Calculated properties

- 4H-SiC, defect pair of substitutional O on the C site and substitutional Ti on the Si site, 4H polytype, charge -1, spin 1/2, on the hexagonal site of C and the quasi-cubic site of Si, about Cs symmetry, nucleus: Si with 4 C at 1.84 to 1.91 Å, 3.34 Å from the atom with the most spin, mean of 2 alike: r²SCAN on HSE06 geometries (remark: the isotropic part lacks core polarization) isotropic part of the ²⁹Si hyperfine tensor -16.1 MHz, ²⁹Si anisotropic HFCC A_aniso (A∥ = A_iso + 2A_aniso) -0.54 MHz